compound  symmetry  functional  plasma energy [eV]  √⟨v_F²⟩ [×10⁵ m/s]  electrical resistivity times electron MFP [×10⁻¹⁶ Ω m²]  smallest principal plasma frequency [eV]  largest principal plasma frequency [eV]  resistivity–mean free path product along the best axis [×10⁻¹⁶ Ω m²]
In<sub>3</sub>Zr<sub>2</sub>Hf<sub>4</sub>C<sub>3</sub>  C2/c, no. 15  r²SCAN  3.82  6.43  22.5  1.84  4.50  16.7